Simulation summary

With binary-encounter-Bethe (BEB) theory on G0W0 levels//ωB97X-D3(BJ), we obtain for gaseous AsMe2(SiMe3) (name: dimethyl(trimethylsilyl)arsine) (remark: not checked against measurements) an incident electron energy at maximum ionization cross section of 65 eV.